Computed values

crystal	space group	system	measured	theory	remark	result
SnGe3Si2N8	Pm, No. 6	+1.5% biaxial strain in the (001) plane	-	DFT (LDA)	-	hole mass (harmonic mean over directions) 1.613 m_e; energy relative to the unstrained cell 4.626 meV/atom; mean in-plane stress, positive in tension 4.071 GPa
Au2CaSe4	I41/a, No. 88	-	-	DFT-PBEsol	doubtful: the gap is so narrow that the bands may be inverted	hole mass (harmonic mean over directions) 0.864 m_e
Sr2SeSO2	Cc, No. 9	-	-	PBE+D4	-	hole mass (harmonic mean over directions) 1.496 m_e
TaBiSn2O6	Pmm2, No. 25	-	-	DFT-PBE	-	hole mass (harmonic mean over directions) 1.368 m_e
21R-silicon carbide	-	+1.5% uniaxial strain along [0001]	unstrained SiC (α, hexagonal, P63mc): hole mass 1 m_e	DFT-PBE	-	hole mass (harmonic mean over directions) 0.687 m_e; energy relative to the unstrained cell 3.742 meV/atom; uniaxial stress, positive in tension 7.634 GPa
IrLiCs2C6N6	Fm-3m, No. 225	+2.4% biaxial strain in the (001) plane	-	DFT-PBEsol	doubtful	hole mass (harmonic mean over directions) 2.226 m_e
In3AlCd2O8	R-3m, No. 166	+2.4% biaxial strain in the (0001) plane	-	DFT (LDA)	doubtful	hole mass (harmonic mean over directions) 1.710 m_e
Zr3HfO8	Pmmm, No. 47	at 6 GPa	-	optB86b-vdW	doubtful	hole mass (harmonic mean over directions) 0.719 m_e